Calculations on a complex of a substitutional Mg impurity at the In site and a vacant P site (Mg<sub>In</sub>–Va<sub>P</sub>) in cubic InP in No. 216 (charge +1, spin 1/2, about C3v symmetry, nucleus: In with 4 P at 2.55 to 2.59 Å, 4.02 Å from the atom with the most spin, mean of 6 alike) with DFT-HSE06 (remark: this charge is never the stable one; the isotropic part lacks core polarization) yield a principal ¹¹⁵In hyperfine value (smallest in size) of 39.5 MHz, a principal ¹¹⁵In hyperfine value (middle in size) of 40.2 MHz and a principal ¹¹⁵In hyperfine value (largest in size) of 47.3 MHz.
With RPBE//r2SCAN+rVV10, we obtain for the etch reaction MnCl2(s) + 2 H2O(g) → Mn(OH)2(g) + 2 HCl(g) of solid MnCl<sub>2</sub> in R-3m (remark: only r2SCAN+rVV10 has a lab check's verdict) an overall reaction energy per atom removed of 2.56 eV.
Calculations on a substitutional Mn impurity at the In site (Mn<sub>In</sub>) in rhombohedral ZnInGaO<sub>4</sub> in No. 160 (ordered structure, charge state +1, 3 unpaired electrons, phonon-carrier scattering neglected, directionally averaged) with PBEsol (partly with r2SCAN force constants) + T-matrix and Boltzmann transport (remark: the same calculation in r2SCAN missed its lab check on dopants that give free carriers; the defect's scattering is probably a little low; leaves out scattering by the defect's spin or reorientation; the change in the bonds probably reaches beyond the atoms calculated; the real, disordered material conducts heat much less well) yield a lattice thermal conductivity at 300 K (1e17 defects/cm³) of 22.7 W/(m K), a lattice thermal conductivity at 300 K (1e18 defects/cm³) of 22.7 W/(m K), a lattice thermal conductivity at 300 K (1e19 defects/cm³) of 22.4 W/(m K), a lattice thermal conductivity at 300 K (1e20 defects/cm³) of 20.3 W/(m K) and a lattice thermal conductivity at 300 K (1e21 defects/cm³) of 13.7 W/(m K).
Calculations on gaseous norbornadiene (name: bicyclo[2.2.1]hepta-2,5-diene) with binary-encounter-Bethe (BEB) theory on G0W0 levels//ωB97X-D3(BJ) (remark: this method missed its lab check) yield a peak total electron-impact ionization cross section of 17.5 Å².